DFT results

crystal  case  functional  remark  nearest-neighbour H_ads–Rh_surf distance [Å]  d_H–H of the adsorbed species [Å]
H2 adsorbed on the mixed aluminum/rhodium-terminated (110) face of RhAl already covered with 9.9 fluorine atoms per square nanometer  lateral cell area: 1.01 nm²  rev-vdW-DF2  the surface itself rearranges; it may split as it lands; the layer has a lower arrangement that the search missed; the search may have missed a lower arrangement of the layer; may include a further rebuilding of the surface  1.71  0.92